Calculated properties

## ZnHgSe2 (space group Cmmm)
r2SCAN results
mean distance from Zn to its 4 nearest neighbours: 2.470 Å

## MgZn3Se2Te2 (space group C2)
r2SCAN results
mean distance from Zn to its 4 nearest neighbours: 2.561 Å
mean distance from Mg to its 4 nearest neighbours: 2.670 Å

## Zn2HgAsI3 (space group Pm)
r2SCAN results
mean distance from Zn to its 4 nearest neighbours: 2.639 Å

## CdMgZnSSe₂ (space group Cc, monoclinic)
HSE06 results
mean distance from Zn to its 4 nearest neighbours: 2.448 Å
mean distance from Mg to its 4 nearest neighbours: 2.539 Å

## MgZn₃Si₄O₁₂ (space group C2, monoclinic)
r2SCAN results
mean distance from Zn to its 4 nearest neighbours: 1.938 Å
mean distance from Mg to its 4 nearest neighbours: 1.928 Å

## Zn₃CdSb₄P₄ (space group P1, triclinic)
r2SCAN results
mean distance from Zn to its 4 nearest neighbours: 2.638 Å

## ZnCd₃Sb₄P₄ (space group P1, triclinic)
r2SCAN results
mean distance from Zn to its 4 nearest neighbours: 2.627 Å

## Mg₅ZnSSe₂Te₃ (space group Pm, monoclinic)
r2SCAN results
mean distance from Zn to its 4 nearest neighbours: 2.531 Å
mean distance from Mg to its 4 nearest neighbours: 2.673 Å